First-principles data

r²SCAN+rVV10 gives V5Ge (P42/mmc) a calculated E_g of 0.00 eV. r2SCAN predicts that Fe5Co24 (I-43m) has a calculated E_g of 0.00 eV. r2SCAN gives CuCr2O4 (110) (I41/amd) a VBM depth below vacuum of 4.91 eV. r2SCAN gives SrZnAsF (P4/nmm) an atomic volume of 19.2 Å³/atom. r2SCAN predicts that Mg2Ni9O13 (Cm) has a formation enthalpy of -1.38 eV atom⁻¹. r2SCAN predicts that Y4Zr3O12 (01-2) (P-1) has a surface energy γ of 0.99 J/m^2. r2SCAN predicts that CaNi2GeAs (I4mm) has an atomic volume of 16.3 Å³/atom. r2SCAN gives LaAs2 (P21/c) an incompressibility of 65 GPa.